{"formula": "OH-terminated α-cristobalite SiO2(101) bearing 4.9 single Si–OH groups per square nanometer", "case": "O atom (in ClH3MoO3; bonded to H and Mo; donating an H bond to O) of the adsorbed product of the step O-MoCl2(OH)2* + H2O → O-MoCl(OH)3* + HCl (earlier: MoCl5 binds at O-H and loses Cl as HCl, then H2O replaces the grafted group's Cl with OH, releasing HCl (twice)), areal coverage of 0.61 per square nanometer", "xc": "r²SCAN ΔSCF on r²SCAN+rVV10 geometries", "remark": "its lab check passed, but had no case like this; the product may have lower forms", "O 1s XPS binding energy referred to the vacuum level of the surface before adsorption and calibrated to a single measured peak [eV]": 537.35, "binding energy offset of the oxygen 1s photoemission peak from the substrate's own peak [eV]": -0.62, "O 1s CLS in the initial-state approximation, relative to the substrate peak [eV]": 0.46, "O 1s core-level shift from the substrate line (final-state part only) [eV]": -1.08}
{"formula": "amorphous HfO2 between TiN(001) electrodes with 5.2 more O per nm²", "case": "O atom (bonded to 2 Hf at 2.05 to 2.07 Å and 1 Ti at 2.13 Å; 2.4 Å from the defect's centre; 2.1 Å into the amorphous HfO2 from the electrode's outer plane) at interstitial O (1.5 Å into the amorphous HfO2 from the electrode's outer plane) in a stack", "xc": "LAK ΔSCF on r²SCAN geometries", "remark": "atoms' shifts narrowly missed their lab check; one small model of the interface; the stack has a lower, rebuilt form; includes a wider rearrangement of the stack; atoms move off their sites; the oxide's binding energies are probably too high", "EB(O 1s) relative to EF, calibrated to one measured peak [eV]": 529.53}
{"formula": "SiO2 over Si3N4 (model #2)", "case": "mean line of the regular O atoms inside the amorphous SiO2 in a stack", "xc": "PBEsol ΔSCF on HSE06 geometries", "remark": "one small model of the interface", "O 1s BE vs. amorphous Si3N4 VBM (calibrated to one measured line) [eV]": 532.17}
{"formula": "amorphous Al2O3 with 7.2 OH per nm²", "case": "surface O atom (bonded to H and Al, and to Al of the adsorbate; 0.5 Å below the adsorbate-free surface's top heavy atom) beside intact adsorbed AlEt3, coverage 0.90 per nm²", "xc": "r²SCAN ΔSCF on r²SCAN+rVV10 geometries", "remark": "its lab check passed, but had no case like this; one small patch, and a learned potential made the glass; the surface is metastable, as it has a lower form", "O 1s XPS binding energy referred to the vacuum level of the surface before adsorption and calibrated to a single measured peak [eV]": 537.37, "binding energy offset of the oxygen 1s photoemission peak from the substrate's own peak [eV]": 1.34, "O 1s CLS in the initial-state approximation, relative to the substrate peak [eV]": 0.65, "O 1s core-level shift from the substrate line (final-state part only) [eV]": 0.69}
{"formula": "pristine rhodium (111) substrate", "case": "O atom (bonded to H and C, and to Rh of the surface) of intact adsorbed iPrOH, areal coverage of 1.01 per square nanometer", "xc": "RPBE ΔSCF on r²SCAN+rVV10 geometries", "EB(O 1s) (EF = 0, calibrated to one experimental line) [eV]": 532.62}
{"formula": "GaN(0001) slab with a mixed top termination of 75% Ga–OH and 25% Ga–H2O", "case": "O atom (in ClMoO2; bonded to Mo; accepting an H bond from O; one of 2 alike) of the adsorbed product of the step O-H* + MoO2Cl2 → O-MoO2Cl* + HCl, areal coverage of 0.95 per square nanometer", "xc": "r²SCAN ΔSCF on r²SCAN+rVV10 geometries", "remark": "its lab check passed, but had no case like this; the slab has an unscreened polarization field; the surface is metastable, as it has a lower form; the slab's own field lowers the top's lines by roughly 0.2 eV against the substrate's; the product may have lower forms", "O 1s XPS binding energy referred to the vacuum level of the surface before adsorption and calibrated to a single measured peak [eV]": 534.97}
{"formula": "hydroxylated m-HfO2(-111) with terminal and bridging OH coverages of 2.3 and 2.3 nm⁻²", "case": "O atom (bonded to C, and to Hf of the surface) of intact adsorbed acetone, areal coverage of 0.76 per square nanometer", "xc": "r²SCAN ΔSCF on r²SCAN+rVV10 geometries", "remark": "its lab check passed, but had no case like this; a bond of the surface opens", "O 1s XPS binding energy referred to the vacuum level of the surface before adsorption and calibrated to a single measured peak [eV]": 536.02, "binding energy offset of the oxygen 1s photoemission peak from the substrate's own peak [eV]": 0.82, "O 1s CLS in the initial-state approximation, relative to the substrate peak [eV]": -0.03, "O 1s core-level shift from the substrate line (final-state part only) [eV]": 0.85}
{"formula": "clean Ge(100)-p(2×2) surface with asymmetric dimers", "case": "O atom (in C5MoO5; bonded to C; one of 5 alike) of reacted Mo(CO)6 (split into C5MoO5 (on Ge) and CO (on Ge)), areal coverage of 0.78 per square nanometer", "xc": "HSE06 ΔSCF on r²SCAN+rVV10 geometries", "remark": "its lab check passed, but had no case like this; other products may be lower; less sure, as electrons probably drifted into a level that the hole pulls down", "O 1s XPS binding energy referred to the vacuum level of the surface before adsorption and calibrated to a single measured peak [eV]": 537.86}
{"formula": "a-InGaZnO4 with OH coverage of 6.9 nm⁻²", "case": "surface O atom (bonded to Ga, and to Si of the adsorbate; level with the adsorbate-free surface's top heavy atom) beside the adsorbed product of the step O-SiH3* + H2O → O-SiH2(OH)* + H2 (earlier: SiH3(NiPr2) binds at O-H and loses NiPr2 as HNiPr2), areal coverage of 0.86 per square nanometer", "xc": "PBEsol ΔSCF on r²SCAN+rVV10 geometries", "remark": "its lab check passed, but had no case like this; one small patch, and a learned potential made the glass; the surface is metastable, as it has a lower form; the product may have lower forms", "O 1s XPS binding energy referred to the vacuum level of the surface before adsorption and calibrated to a single measured peak [eV]": 536.06, "binding energy offset of the oxygen 1s photoemission peak from the substrate's own peak [eV]": 1.41}
{"formula": "clean (100) surface of TiN", "case": "O atom (bonded to C and Si, and to Ti of the surface) of intact adsorbed SiMe3(OEt), areal coverage of 0.86 per square nanometer", "xc": "RPBE ΔSCF on r²SCAN+rVV10 geometries", "remark": "its lab check passed, but had no case like this; the hole is probably overscreened in this small cell", "EB(O 1s) (EF = 0, calibrated to one experimental line) [eV]": 533.86}
{"formula": "a-HfO2 with Ru(0001) top and bottom electrodes", "case": "O atom (bonded to 4 Hf at 2.11 to 2.27 Å; 3.3 Å into the amorphous HfO2 from the electrode's outer plane) in a stack", "xc": "PBEsol ΔSCF on r²SCAN geometries", "remark": "atoms' shifts narrowly missed their lab check; one small model of the interface; the stack has a lower, rebuilt form; the oxide's binding energies are probably too high", "EB(O 1s) relative to EF, calibrated to one measured peak [eV]": 530.59}
{"formula": "pristine cobalt (0001) substrate", "case": "O atom (in Cl3MoO; bonded to Mo, and to 3 Co of the surface) of the adsorbed product of the step MoOCl4 → MoOCl3* + Cl*, areal coverage of 1.19 per square nanometer", "xc": "PBEsol ΔSCF on r²SCAN+rVV10 geometries", "remark": "its lab check passed, but had no case like this; the product may have lower forms", "EB(O 1s) (EF = 0, calibrated to one experimental line) [eV]": 530.63}
{"formula": "(2×2)-O/Ru(0001) (0.25 ML, hcp hollow)", "case": "surface O atom (bonded to 2 Ru, and to Mo of the adsorbate; 0.4 Å above the adsorbate-free surface's top heavy atom) beside reacted MoO2Cl2 (split into ClMoO2 (on O and Ru) and Cl (on Ru)), areal coverage of 0.99 per square nanometer", "xc": "PBEsol ΔSCF on r²SCAN+rVV10 geometries", "remark": "its lab check passed, but had no case like this; other products may be lower", "EB(O 1s) (EF = 0, calibrated to one experimental line) [eV]": 530.50}
{"formula": "structurally distorted (100)-oriented cubic TaN with a bare surface", "case": "O atom (bonded to H and C, and to Ta of the surface) of intact adsorbed acetic acid, areal coverage of 0.65 per square nanometer", "xc": "PBEsol ΔSCF on r²SCAN+rVV10 geometries", "remark": "its lab check passed, but had no case like this; the thin slab distorts; the surface is metastable, as it has a lower form; the slab is probably too thin, so it may be 0.4 eV off; at best metastable, as a reacted form is lower", "EB(O 1s) (EF = 0, calibrated to one experimental line) [eV]": 533.59}
{"formula": "a-Ta2O5 with OH coverage of 4.7 nm⁻²", "xc": "PBEsol ΔSCF on r²SCAN+rVV10 geometries", "remark": "its lab check passed, but had no case like this; one small patch, and a learned potential made the glass; the surface is metastable, as it has a lower form", "bulk-like O 1s binding energy at about 6 Å depth (vacuum-level reference, calibrated using one measured line) [eV]": 535.34}
{"formula": "gaseous isocyanic acid (HNCO)", "case": "O atom (bonded to C), isolated molecule", "xc": "r²SCAN ΔSCF on r²SCAN+rVV10 geometries", "binding energy Eb of the oxygen 1s level with respect to the vacuum level on a scale anchored to one measured peak [eV]": 540.33, "O 1s core-level shift with respect to O bound to 2 H atoms in gaseous H2O [eV]": 0.43, "ΔBE_initial(O 1s) vs. O bonded to 2 H in H2O(g) [eV]": 1.49, "O 1s final-state shift (screening part only) vs. O bonded to 2 H in H2O(g) [eV]": -1.06}
{"formula": "clean Si-Co-Si trilayer-terminated CoSi2(111)", "case": "O atom (bonded to H and C, and to Si of the surface) of intact adsorbed CF3COOH, areal coverage of 0.91 per square nanometer", "xc": "PBEsol ΔSCF on r²SCAN+rVV10 geometries", "remark": "its lab check passed, but had no case like this; at best metastable, as a reacted form is lower", "EB(O 1s) (EF = 0, calibrated to one experimental line) [eV]": 533.66}
{"formula": "gaseous formaldehyde (HCHO)", "case": "O atom (bonded to C), gas phase, single molecule", "xc": "r²SCAN ΔSCF on r²SCAN+rVV10 geometries", "binding energy Eb of the oxygen 1s level with respect to the vacuum level on a scale anchored to one measured peak [eV]": 539.44, "O 1s core-level shift with respect to O bound to 2 H atoms in gaseous H2O [eV]": -0.45, "ΔBE_initial(O 1s) vs. O bonded to 2 H in H2O(g) [eV]": 0.47, "O 1s final-state shift (screening part only) vs. O bonded to 2 H in H2O(g) [eV]": -0.92}
{"formula": "pristine platinum (111) substrate", "case": "O atom (in O3Ru; bonded to Ru, and to Pt of the surface; one of 2 alike) of the adsorbed product of the step RuO4 → RuO3* + O*, areal coverage of 0.94 per square nanometer", "xc": "RPBE ΔSCF on r²SCAN+rVV10 geometries", "remark": "its lab check passed, but had no case like this; the program warned about the relaxation's electronic state; the product may have lower forms", "EB(O 1s) (EF = 0, calibrated to one experimental line) [eV]": 529.88}
{"formula": "pristine iridium (111) substrate", "case": "O atom (bonded to H and C, and to Ir of the surface) of intact adsorbed MeOH, areal coverage of 0.98 per square nanometer", "xc": "r²SCAN ΔSCF on r²SCAN+rVV10 geometries", "EB(O 1s) (EF = 0, calibrated to one experimental line) [eV]": 532.93}
{"formula": "clean C54-TiSi2(001)", "case": "O atom (bonded to Ru, and to Ti of the surface; one of 2 alike) of intact adsorbed RuO4, areal coverage of 0.64 per square nanometer", "xc": "RPBE ΔSCF on r²SCAN+rVV10 geometries", "remark": "its lab check passed, but had no case like this; the thin slab distorts; the surface is metastable, as it has a lower form; partly dissociated, with a bond stretched by over 18%; at best metastable, as a reacted form is lower; a bond of the surface opens", "EB(O 1s) (EF = 0, calibrated to one experimental line) [eV]": 529.30}
{"formula": "amorphous SiO2 between Ru(0001) electrodes with 1.1 more O per nm²", "case": "O atom (bonded to 2 Si at 1.64 to 1.65 Å with an angle of 129°; 3.2 Å into the amorphous SiO2 from the electrode's outer plane) in a stack", "xc": "PBEsol ΔSCF on r²SCAN geometries", "remark": "atoms' shifts narrowly missed their lab check; one small model of the interface; the oxide's binding energies are probably too high", "EB(O 1s) relative to EF, calibrated to one measured peak [eV]": 531.66}
{"formula": "Si(100)-(2×1), with one H on each dimer atom", "case": "O atom (in C3CoNO4; bonded to C; one of 3 alike) of reacted Co(CO)3(NO) (inserted into a surface Si-Si bond), coverage 0.85 per nm²", "xc": "HSE06 ΔSCF on r²SCAN+rVV10 geometries", "remark": "its lab check passed, but had no case like this; other products may be lower; less sure, as electrons probably drifted into a level that the hole pulls down", "O 1s XPS binding energy referred to the vacuum level of the surface before adsorption and calibrated to a single measured peak [eV]": 538.33}
{"formula": "pristine tungsten (110) substrate", "case": "O atom (in C6H15O3Si; bonded to C and Si, and to W of the surface; one of 2 alike) of reacted Si(OEt)4 (split into C6H15O3Si (on W) and C2H5O (on W)), areal coverage of 0.88 per square nanometer", "xc": "RPBE ΔSCF on r²SCAN+rVV10 geometries", "remark": "its lab check passed, but had no case like this; other products may be lower", "EB(O 1s) (EF = 0, calibrated to one experimental line) [eV]": 532.20}